Calculated properties

[BEEF-vdW on rescaled rev-vdW-DF2 geometries] F at a subsurface interstitial site of Si-terminated ZrSi₂(021), axes c < a < b, the most weakly bound atom of an adsorbed layer of 9.8 F atoms/nm² (6 per cell), with the others left on the surface, most stable site up to 2.58 Å deep (remark: the same calculation in rev-vdW-DF2 missed its lab check on pure metals; metastable, as a structure with a displaced host atom lies lower): ΔE relative to on-surface F = 2.89 eV
[rev-vdW-DF2] Al-terminated γ-TiAl(110) slab with F in a subsurface interstitial position, indices of the four-atom cell, the most weakly bound atom of an adsorbed layer of 10.2 F atoms/nm² (7 per cell), with the others left on the surface, most stable site up to 2.15 Å deep (remark: this method missed its lab check on pure metals; metastable, as a structure with another adatom moved lies lower): ΔE relative to on-surface F = 2.34 eV